{"formula": "Al2 Mn2 O7", "sg": "P2/m, monoclinic", "xc": "r2SCAN", "bulk modulus [GPa]": 209}
{"formula": "Sb4 Sc2 V3", "sg": "I4/mmm, tetragonal", "xc": "r²SCAN+rVV10", "mass density [g/cm³]": 6.55, "formation energy with respect to competing phases [meV/atom]": 343, "cohesive energy [eV per atom]": 4.14, "total density of states (TDOS) at EF [per eV per atom]": 0.48}